Simulation summary

Q: What does r2SCAN with semicore states give for an O atom (bonded to 2 In and 2 Zn at 1.93 to 2.33 Å) in amorphous In-Ga-Zn-O (In:Ga:Zn = 2:1:1) (quenched structure 1, no defects) (remark: such values missed their lab check; a learned potential made the glass; the sign means little, as η is near 1)?
A: The quadrupole coupling C_Q of ¹⁷O is 2.19 MHz.

Task: estimate the r2SCAN result for an O atom (bonded to 2 Ga and 1 Zn; 3.26 Å from the defect) at an O vacancy (charge +2; the missing O was bonded to 1 In, 1 Ga and 1 Zn; nearest metals Zn at 1.9 Å, In at 2.2 Å, Ga at 2.5 Å, Ga at 3.2 Å and Ga at 3.3 Å) in amorphous InGaZnO4 of low density (4.75 g/cm³) (remark: such values missed their lab check; a learned potential made the glass).
Answer: quadrupole coupling C_Q of ¹⁷O -5.01 MHz and field-gradient asymmetry η 0.25